Crystal & Space group & Case & Method & Remark & Result \\
\hline
quartz (SiO2) & No. 154 & fluorine interstitial defect neighboring a carbon-on-oxygen substitution, charge state -1 & DFT-r2SCAN & - & Bader charge of O (one atom 3.3 Å from the defect's centre) -1.62 e; Bader charge of O (mean over 2 atoms 3.4 Å from the defect's centre) -1.62 e; Bader charge of Si (one atom 3.6 Å from the defect's centre) 3.23 e \\
HfZrO4 & No. 7 & silver-on-hafnium substitution, polar orthorhombic phase, alternating Hf/Zr (001) layers, charge state -3 & DFT-r2SCAN & - & Bader charge of O (one atom 2.2 Å from the defect's centre) -1.25 e; Bader charge of O (mean over 2 atoms 2.3 Å from the defect's centre) -1.27 e; Bader charge of O (mean over 3 atoms 2.5 Å from the defect's centre) -1.29 e; Bader charge of O (one atom 2.6 Å from the defect's centre) -1.29 e; Bader charge of O (one atom 3.2 Å from the defect's centre) -1.33 e; Bader charge of Zr (mean over 2 atoms 3.4 Å from the defect's centre) 2.65 e \\
hydroxylated monoclinic HfO2(-111), with 2.3 terminal OH and 2.3 bridging OH per nm² & - & O atom (in C9H17HfN2O3; bonded to H and O, and to Hf of the surface; donating an H bond to O) of the adsorbed product of the step O-Hf(C5H5)(NMe2)2* + O3 → O-Hf(C5H5)(NMe2)(NMeCH2-OOOH)* (earlier: HfCp(NMe2)3 binds at O-H and loses NMe2 as HNMe2), coverage 0.76 per nm² & r²SCAN on r²SCAN+rVV10 geometries & the product may have lower forms & Bader charge of O (ground state) -0.71 e \\
hydroxylated α-Al2O3(0001) slab carrying 15.3 bridging OH groups per square nanometer of surface & - & surface O atom (bonded to H and Al, and to Al of the adsorbate; donating 2 H bonds to O; 0.2 Å above the adsorbate-free surface's top heavy atom) beside the adsorbed product of the step O-H* + O-AlEt2* → (O)2AlEt* + C2H6 (earlier: AlEt3 monomer binds at O-H and loses Et as C2H6), surface coverage 0.73 nm⁻² & r²SCAN on r²SCAN+rVV10 geometries & the product may have lower forms & Bader charge of O (ground state) -1.56 e; Bader charge of O (with the core hole, counting its charge) -0.97 e \\
a-Al2O3 with Ru(0001) top and bottom electrodes & - & O atom (bonded to 3 Al at 1.78 to 1.97 Å and 1 Ru at 2.22 Å; 2.2 Å into the amorphous Al2O3 from the electrode's outer plane) in a stack & DFT-r2SCAN & one small model of the interface; the stack has a lower, rebuilt form & Bader charge of O (ground state) -1.65 e; gain of electrons on the atom with a core hole (in the bands within about 1 eV of the Fermi level) 0.00 \\
bixbyite In2O3 & Ia-3 & S on O's site, charge 0, atom: O with 4 In at 2.11 to 2.25 Å, 4.3 Å from the defect & DFT-r2SCAN & - & Bader charge of O (ground state) -1.28 e; change in the Bader charge of O (from the perfect crystal) 0.01 e \\
InGaZnO4 & No. 10 & vacant oxygen site, Ga and Zn ordered in rows, charge 0, on the O site with 2 Ga at 1.88 to 2.15 Å and 2 Zn at 1.97 Å, atom: O with 2 Ga at 1.86 to 1.92 Å and 2 Zn at 2.01 to 2.28 Å, 2.6 Å from the defect & DFT-r2SCAN & the vacancy's electrons may be shared out unevenly & Bader charge of O (ground state) -1.30 e; change in the Bader charge of O (from the perfect crystal) 0.00 e \\
bare wurtzite ZnO(10-10) & - & surface O atom (bonded to 3 Zn, and to Hf of the adsorbate; 0.1 Å below the adsorbate-free surface's top heavy atom) beside the adsorbed product of the step HfCl3* → HfCl2* + Cl* (earlier: HfCl4 dissociates at its bond to Cl), coverage 0.75 per nm² & r²SCAN on r²SCAN+rVV10 geometries & the product may have lower forms & Bader charge of O (ground state) -1.27 e; Bader charge of O (with the core hole, counting its charge) -0.79 e \\
amorphous HfO2 between Ti3AlC(001) electrodes & - & O atom (bonded to 3 Hf at 1.97 to 2.08 Å; 4.1 Å into the amorphous HfO2 from the electrode's outer plane) in a stack & DFT-r2SCAN & one small model of the interface; the stack's own moments are left out & Bader charge of O (ground state) -1.28 e; gain of electrons on the atom with a core hole (in the bands within about 1 eV of the Fermi level) 0.00 \\
β-Ga2O3 & - & hydrogen interstitial defect neighboring a hydrogen interstitial defect, charge 0, atom: O with 3 Ga at 1.83 to 1.94 Å, 1.9 Å from the defect & DFT-r2SCAN & - & Bader charge of O (ground state) -1.30 e; change in the Bader charge of O (from the perfect crystal) 0.00 e \\
anatase TiO2 & - & tin-on-titanium substitution, charge state 0 & DFT-r2SCAN & - & Bader charge of O (mean over 4 atoms 2.0 Å from the defect's centre) -1.21 e; Bader charge of O (mean over 2 atoms 2.1 Å from the defect's centre) -1.21 e; Bader charge of Ti (mean over 4 atoms 3.1 Å from the defect's centre) 2.33 e; Bader charge of Ti (mean over 4 atoms 3.8 Å from the defect's centre) 2.33 e; Bader charge of O (one atom 3.9 Å from the defect's centre) -1.17 e \\
an extra O atom in amorphous Ru37Ta37N26 & - & in one cell, at the most stable site, with nearby atoms Ta 1.98, Ta 2.03, Ta 2.03, Ru 2.13 Å away & DFT-r2SCAN & a learned potential made the glass & Bader charge of O -1.24 e; rough partial volume of O 8.1 Å³; largest displacement of a host atom (one of N) 0.42 Å \\
fluorinated monoclinic ZrO2(-111), with 18.0 F per nm² & - & surface O atom (bonded to 3 Zr; 1.9 Å below the surface's top heavy atom; one of 3 alike) & r²SCAN on r²SCAN+rVV10 geometries & the surface is metastable, as it has a lower form & Bader charge of O (ground state) -1.26 e; Bader charge of O (with the core hole, counting its charge) -0.78 e \\
bare NiAl(110) & - & O atom (in C3NiO3; bonded to C; O-C 1.17 Å; one of 2 alike) of reacted Ni(CO)4 (split into C3NiO3 (on Al and Ni) and CO (on Ni)), coverage 1.08 per nm² & r²SCAN on r²SCAN+rVV10 geometries & other products may be lower & Bader charge of O (ground state) -1.14 e; Bader charge of O (with the core hole, counting its charge) -0.75 e; adsorbate's gain of Bader electrons with the core hole (which overstates the charge transfer) 0.97 \\
Mo(110), with half a layer of O in threefold hollows (2×1) & - & surface O atom (bonded to 3 Mo, and to Ga of the adsorbate; 0.2 Å above the adsorbate-free surface's top heavy atom; one of 2 alike) beside reacted GaMe3 (split into C2H6Ga (on O) and CH3 (on Mo)), coverage 0.89 per nm² & r²SCAN on r²SCAN+rVV10 geometries & other products may be lower & Bader charge of O (ground state) -1.21 e; Bader charge of O (with the core hole, counting its charge) -0.81 e; range of the initial-state O 1s shifts over the like atoms (highest less lowest) 0.12 eV \\
zircon-type HfSiO4 & - & vacant oxygen site neighboring a nitrogen-on-oxygen substitution, charge state -1 & DFT-r2SCAN & - & Bader charge of O (one atom 3.2 Å from the defect's centre) -1.47 e; Bader charge of O (mean over 2 atoms 3.3 Å from the defect's centre) -1.49 e; Bader charge of O (mean over 2 atoms 3.8 Å from the defect's centre) -1.47 e; Bader charge of O (one atom 4.0 Å from the defect's centre) -1.47 e \\